TbFe4Si2 in Pnnm was studied in r²SCAN (remark: 4f moments left out), where its magnetic moment per atom equals 1.32 μB/atom.

Within r2SCAN+rVV10, monoclinic HfSn3O5 in C2/m, No. 12 is found to have a magnetic moment per atom of 0.00 μB/atom.

CdTe in Pbca was studied in r2SCAN+rVV10, where its magnetic moment per atom equals 0.00 μB/atom.

Within r2SCAN+U, tetragonal BaHfO2(O2) in P4_2/mmc, No. 131 is found to have a magnetic moment per atom of 0.00 μB/atom.